Computed values

Q: What does transition-state theory on r2SCAN+rVV10 (no better than guessing on published processes) give for the initial uptake of RuO4 after the inhibitor acetic acid (100 Pa; a layer with a one-molecule gap in each cell wherever it stays) on clean Ru(0001) vs. amorphous SiO2 with 4.1 OH/nm² (precursor pressure of 10 Pa) (remark: this method missed its lab check on sticking probabilities; first steps on ideal surfaces, not a film's selectivity; one patch of a glass that a learned potential made; the slab has a lower form; this approach missed its lab check on selectivity; uptake on Ru(0001) is rough)?
A: The log10 of the Ru(0001)/SiO2 uptake rate ratio at 150 °C is 13.3 and the log10 of the Ru(0001)/SiO2 uptake rate ratio at 250 °C is 11.6.